Computed values

Calculations on SrMg2N2 (space group #164) (biaxially strained by -3.6% in the (0001) plane, cell otherwise fixed) with PBE yield a strain energy of 31.01 meV atom⁻¹ and an average of the two in-plane principal stresses (tension taken as positive) of -10.14 GPa.